Simulation summary

formula; symmetry; method; remark; softest phonon mode frequency (negative if unstable) [cm⁻¹]; high-frequency edge of the phonon DOS [cm⁻¹]
Lu3 O7 Ta1; P-1; r2SCAN; has imaginary modes; -46; 915